| Compound | Case | Method | Average distance between the defect O atom and 2 neighboring Si atoms [Å] |
|---|---|---|---|
| 4H-silicon carbide | O(C)-S(C), 4H polytype, +2 charge state, C1 symmetry | HSE06 at r²SCAN's lattice | 1.758 |